Simulation summary

* (101) surface of α-cristobalite SiO$_2$ with a single-silanol density of 4.9 nm⁻², adsorbed product of the step O-W(NtBu)2(NMe2)* + O3 → O-W(NtBu)2(NMeCH2-OOOH)* (earlier: W(NtBu)2(NMe2)2 binds at O-H and loses NMe2 as HNMe2), coverage 0.61 × 10¹⁴ cm⁻²: r2SCAN on r2SCAN+rVV10 geometries (remark: the product may have lower forms) shift of the vacuum level by the adsorbate (relative to the adsorbate-free surface) -0.64 eV
* clean monoclinic HfO$_2$(001) slab, intact adsorbed AlCl3, coverage 0.95 × 10¹⁴ cm⁻²: r2SCAN on r2SCAN+rVV10 geometries (remark: the surface is metastable, as it has a lower form; at best metastable, as a reacted form is lower) shift of the vacuum level by the adsorbate (relative to the adsorbate-free surface) 0.88 eV
* amorphous InGaZnO$_4$ with a surface OH density of 6.9 nm⁻², adsorbed product of the step O-Ta(NtBu)(NEt2)2* + H2O → O-Ta(NtBu)(NEt2)(OH)* + HNEt2 (earlier: Ta(NtBu)(NEt2)3 binds at O-H and loses NEt2 as HNEt2), coverage 0.86 × 10¹⁴ cm⁻²: r2SCAN on r2SCAN+rVV10 geometries (remark: one small patch, and a learned potential made the glass; the surface is metastable, as it has a lower form; the product may have lower forms) shift of the vacuum level by the adsorbate (relative to the adsorbate-free surface) 0.09 eV
* Ge(100)-(2×1), with one SH and one H on each dimer, and every SH on the same side of the row, adsorbed product of the step S-H* + InMe3 → S-InMe2* + CH4, coverage 0.78 per nm²: r2SCAN on r2SCAN+rVV10 geometries (remark: the product may have lower forms) shift of the vacuum level by the adsorbate (relative to the adsorbate-free surface) -0.31 eV
* clean monoclinic ZrO$_2$(-111) slab, intact adsorbed MeSH, coverage 0.75 × 10¹⁴ cm⁻²: r2SCAN on r2SCAN+rVV10 geometries (remark: at best metastable, as a reacted form is lower) shift of the vacuum level by the adsorbate (relative to the adsorbate-free surface) -0.26 eV
* AlN(10-10), with one NH2 on each top Al and one H on each top N, intact adsorbed AlCl3, coverage 1.08 per nm²: r2SCAN on r2SCAN+rVV10 geometries shift of the vacuum level by the adsorbate (relative to the adsorbate-free surface) 2.17 eV
* pristine MgO (100) facet, adsorbed product of the step Si2Cl6 → SiCl3* + SiCl3* (SiCl3 = trichlorosilyl), coverage 0.71 × 10¹⁴ cm⁻²: r2SCAN on r2SCAN+rVV10 geometries (remark: the product may have lower forms) shift of the vacuum level by the adsorbate (relative to the adsorbate-free surface) 1.26 eV
* β-Si$_3$N$_4$ (10-10) with surface densities of 4.5 nm⁻² for NH$_2$ and 4.5 nm⁻² for NH, intact adsorbed SiH2Cl2, coverage 0.76 × 10¹⁴ cm⁻²: r2SCAN on r2SCAN+rVV10 geometries shift of the vacuum level by the adsorbate (relative to the adsorbate-free surface) 0.89 eV